Computed values

| formula | space group | case | functional | average Al 2p3/2 binding energy (core-hole method) [eV] | span of 2p3/2 XPS binding energies over all aluminum sites [eV] |
|---|---|---|---|---|---|
| Ag2Al2Te3Se | C2 | element: Al | r2SCAN, with a core hole | 73.52 | 0.00 |